{"formula": "HfGe2N4", "sg": "Fd-3m, cubic", "xc": "GLLB-SC", "electron effective mass [m_e]": 0.82}
{"formula": "Na6AsPS4Se4", "sg": "P1, triclinic", "xc": "revTPSS", "electron effective mass [m_e]": 0.51}
{"formula": "Mg2GeSiN4", "sg": "P21, monoclinic", "xc": "LDA", "electron effective mass [m_e]": 0.32}
{"formula": "ordered SnS0.5Se1.5", "sg": "C2/m, monoclinic", "case": "atomically thin sheet, 1 monolayer", "xc": "rSCAN", "remark": "doubtful", "electron effective mass [m_e]": 0.34}
{"formula": "ScInO3", "sg": "R3c, rhombohedral", "xc": "PBE", "electron effective mass [m_e]": 0.40}
{"formula": "TaSbNbAsO10", "sg": "Amm2, orthorhombic", "xc": "PBE", "electron effective mass [m_e]": 1.07}
{"formula": "Cd4TeSSe2", "sg": "Cm, monoclinic", "xc": "PBE", "remark": "doubtful: the gap is so narrow that the bands may be inverted", "electron effective mass [m_e]": 0.06}
{"formula": "Hf2SnS6", "sg": "C2/m, monoclinic", "case": "atomically thin sheet, 2-layer stack", "xc": "r²SCAN+D3(BJ)", "electron effective mass [m_e]": 0.46}
{"formula": "K4SeTe", "sg": "R-3m", "xc": "PBEsol", "electron effective mass [m_e]": 0.31}
{"formula": "WSSe", "sg": "R3m, rhombohedral", "xc": "PBE+D3(BJ)", "electron effective mass [m_e]": 0.49}
{"formula": "HgMg2ZnS2Te2", "sg": "P1, triclinic", "xc": "PBEsol", "remark": "doubtful: the gap is so narrow that the bands may be inverted", "electron effective mass [m_e]": 0.09}
{"formula": "ordered Hf0.5Ti0.5S2", "sg": "P2/m, monoclinic", "xc": "r2SCAN", "remark": "doubtful", "electron effective mass [m_e]": 0.61}
{"formula": "GeSb2Se2Te2", "sg": "R3m, rhombohedral", "xc": "rev-vdW-DF2", "remark": "doubtful: the gap is so narrow that the bands may be inverted", "electron effective mass [m_e]": 0.13}
{"formula": "W3MoSe4Te2S2", "sg": "Pm, monoclinic", "xc": "PBE+D3(BJ)", "electron effective mass [m_e]": 0.55}
{"formula": "InGaSe2", "sg": "R3m", "xc": "PBE+D3", "electron effective mass [m_e]": 0.07}
{"formula": "CsTlMg2Cl6", "sg": "P-6m2, hexagonal", "xc": "PBEsol", "electron effective mass [m_e]": 0.54}